PBE0-D3(BJ)//ωB97X-D3(BJ) predicts that the gas-phase dissociative electron attachment e⁻ + Mg(OH)(OtBu) → Mg(OH)⁻ + OtBu (remark: not checked against measurements) has a 0 K thermochemical limit for the reaction of 2.76 eV.

r2SCAN-D4//ωB97X-D3(BJ) predicts that electron-impact ion-pair formation from gas-phase VOCl<sub>2</sub> giving VCl<sub>2</sub>⁺ and O⁻ (remark: not checked against measurements) has a 0 K thermochemical limit for the reaction of 13.61 eV.

ωB97M-V//ωB97X-D3(BJ) gives the gas-phase ion-pair formation e⁻ + C6H5Cl → Ph⁺ + Cl⁻ + e⁻ (parent molecule: chlorobenzene) (remark: not checked against measurements) a 0 K thermochemical limit for the reaction of 8.70 eV.

r2SCAN-D4//ωB97X-D3(BJ) predicts that the ionizing collision of an electron with a free AlBr<sub>3</sub>(CO) molecule producing AlBr<sub>2</sub>(CO) + Br⁺ + 2e (remark: not checked against measurements) has a 0 K thermochemical limit for the reaction of 15.90 eV.